crystal & symmetry & theory & result \\
\hline
Pb₃As₂Te₂S₄ & No. 166 & r2SCAN+rVV10 & average net Bader charge per Pb atom 1.04 e; average net Bader charge per As atom 0.44 e; average net Bader charge per Te atom -0.11 e; average net Bader charge per S atom -0.95 e \\
HfPdSi & No. 62 & r²SCAN & average net Bader charge per Hf atom 1.64 e; average net Bader charge per Pd atom -0.97 e; average net Bader charge per Si atom -0.68 e \\
Ti₄V₉ & No. 166 & r²SCAN & average net Bader charge per Ti atom 0.98 e; average net Bader charge per V atom -0.43 e \\
Ca₂UO₅ & No. 14 & r²SCAN & average net Bader charge per Ca atom 1.61 e; average net Bader charge per U atom 2.96 e; average net Bader charge per O atom -1.24 e \\